Calculations on a surface Ga atom (bonded to 4 O, and to O of the adsorbate; 1.9 Å below the adsorbate-free surface's top heavy atom) beside the adsorbed product of the step OH* + EtOH → OEt* + H2O on hydroxylated β-Ga2O3(010), with 5.8 terminal OH and 5.8 bridging OH per nm² (coverage 0.73 per nm²) with HSE06 ΔSCF on r2SCAN+rVV10 geometries (remark: its lab check passed, but had no case like this; the product may have lower forms) yield a core-level Ga 2p3/2 binding-energy shift (relative to the substrate's own line) of 0.08 eV.